Compound & System & Method & Remark & ¹⁷O quadrupolar coupling constant C_Q [MHz] & Quadrupole asymmetry parameter η \\
\hline
amorphous-phase InGaZnO4 & O atom (bonded to 3 In and 1 Ga; 2.68 Å from the defect) at an O vacancy holding one H (charge -1; as H on metal; the missing O was bonded to 1 In and 3 Ga; nearest metals Ga at 2.0 Å, Ga at 2.2 Å, Ga at 2.5 Å, In at 2.5 Å and In at 2.9 Å) & r2SCAN meta-GGA & such values missed their lab check; a learned potential made the glass; metals trap two of the electrons, and in HSE06 such forms are almost never as stable as charge +1 & 2.33 & 0.39 \\